DFT results

When C8H15ClFNO4 [P-1] is calculated with r2SCAN+rVV10, the formation enthalpy is -0.52 eV/atom.
We ran r2SCAN meta-GGA on V₄W₅Cr [P4/mmm] and found that its bare plasma frequency ω_pl is 6.72 eV, its v_F,rms is 6.67 ×10⁵ m/s, its λ × ρ_0 is 8.10 ×10⁻¹⁶ Ω m², its minimum plasma frequency is 6.01 eV, its ħω_p (max) is 7.05 eV and its ρλ along the most favorable axis is 7.26 ×10⁻¹⁶ Ω m².